First-principles data

1. Hf4 N5 Nb1 (R-3m, no. 166): r²SCAN density 12.55 g/cm³, energy above competing phases 171 meV/atom, cohesive energy 7.21 eV/atom, states at Fermi level 0.32 per eV per atom
2. Ge1 Ta1 (P213, no. 198), Ga interstitial defect: r²SCAN binding energy of one added Ga atom -2.87 eV, volume that one added Ga atom takes up 16.5 Å³, change of the cell's net moment with one Ga atom added 0.00 μB